* Mo3Te4 in R-3: hybrid DFT (HSE06) calculated band gap 0.0 eV; vs observed: band gap = 0 eV (hR15, a metal, no gap)
* Ba3Zr2O6 in #139: DFT (r2SCAN) calculated band gap 0.0 eV
* Ba3SnAs4 in #62: hybrid DFT (HSE06) calculated band gap 1.1 eV
* Ni2PdO4 in #65: hybrid DFT (HSE06) calculated band gap 3.0 eV
* Sr4GdBiO8 in #10: DFT (r2SCAN) calculated band gap 0.4 eV
* TiCoNiAl in #216: hybrid DFT (HSE06) calculated band gap 0.0 eV
* C8H6O2N2S4 in P-1: hybrid DFT (HSE06) calculated band gap 1.8 eV
* ZrAl2Ge2 in #63: DFT (r2SCAN) calculated band gap 0.0 eV